Computed values

With HSE, we obtain for rock-salt KBr in Fm-3m a calculated band gap of 5.5 eV. Experiment gives it a band gap of 7.4 eV (rock salt, mostly low-temperature values).